Compound  Space group  System  Functional  Result
Zr4TaNbN6  R3m  -  r²SCAN  density ρ 8.67 g/cm3; energy above the lowest-energy combination of other phases 62 meV atom⁻¹; cohesive energy of the solid 7.18 eV per atom; density of states at the Fermi level 0.06 per eV per atom
AuNbSe4  P2/m  -  r2SCAN+rVV10  density ρ 6.82 g/cm3; energy above the lowest-energy combination of other phases 93 meV atom⁻¹; cohesive energy of the solid 4.04 eV per atom; density of states at the Fermi level 0.16 per eV per atom
Cu2NiGeS4  Fmm2  -  r²SCAN  density ρ 4.46 g/cm3; energy above the lowest-energy combination of other phases 12 meV atom⁻¹; cohesive energy of the solid 3.93 eV per atom
Fe3Ni4  I4/mmm, No. 139  -  r²SCAN  density ρ 8.53 g/cm3; energy above the lowest-energy combination of other phases 84 meV atom⁻¹; cohesive energy of the solid 4.69 eV per atom; density of states at the Fermi level 0.75 per eV per atom
ZnBeSe2  Pca21  -  r2SCAN+rVV10  density ρ 4.93 g/cm3; energy above the lowest-energy combination of other phases 10 meV atom⁻¹; cohesive energy of the solid 3.62 eV per atom
ScRh3O6  P2_1/c, No. 14  spin-restricted  r²SCAN  density ρ 6.90 g/cm3; cohesive energy of the solid 5.36 eV per atom
Ti2WO6  Pnnm  -  r2SCAN+U  density ρ 6.38 g/cm3; energy above the lowest-energy combination of other phases 10 meV atom⁻¹
CsRbAg2(NO3)2F2  P-6m2, No. 187  -  r²SCAN  density ρ 4.15 g/cm3; cohesive energy of the solid 3.59 eV per atom
Pt2IrO6  P2/m, No. 10  -  r²SCAN  density ρ 11.72 g/cm3; energy above the lowest-energy combination of other phases 8 meV atom⁻¹; cohesive energy of the solid 4.67 eV per atom; density of states at the Fermi level 0.17 per eV per atom
HfSe  R-3m, No. 166  spin-restricted  r2SCAN+rVV10  density ρ 8.71 g/cm3; cohesive energy of the solid 5.63 eV per atom; density of states at the Fermi level 0.762 per eV per atom
AuCr2SbO4  R3, No. 146  -  r2SCAN+U+rVV10  density ρ 7.50 g/cm3; energy above the lowest-energy combination of other phases 41 meV atom⁻¹; density of states at the Fermi level 0.03 per eV per atom
BiMg2Se3F  R-3, No. 148  -  r2SCAN+rVV10  density ρ 5.62 g/cm3; energy above the lowest-energy combination of other phases 44 meV atom⁻¹; cohesive energy of the solid 3.74 eV per atom
Hf25Te52  R-3, No. 148  -  rev-vdW-DF2  density ρ 7.80 g/cm3; energy above the lowest-energy combination of other phases 30 meV atom⁻¹; density of states at the Fermi level 0.29 per eV per atom
LaRuB  Pnma, No. 62  -  r²SCAN  density ρ 7.07 g/cm3; cohesive energy of the solid 5.82 eV per atom; density of states at the Fermi level 0.542 per eV per atom
In2Sn2S5  C2/m, No. 12  -  r2SCAN+rVV10  density ρ 5.13 g/cm3; energy above the lowest-energy combination of other phases 90 meV atom⁻¹; cohesive energy of the solid 3.64 eV per atom; density of states at the Fermi level 0.20 per eV per atom
Ag3ScZrTe5  Pm, No. 6  -  r2SCAN+rVV10  density ρ 6.86 g/cm3; energy above the lowest-energy combination of other phases 32 meV atom⁻¹; cohesive energy of the solid 3.90 eV per atom